{"compound": "gaseous AlBr3(NHMe2)⁺", "system": "doublet, cation of: tribromo(dimethylamine)aluminium", "method": "ωB97X-D3(BJ)", "maximum Br-Al-N angle [degrees]": 111}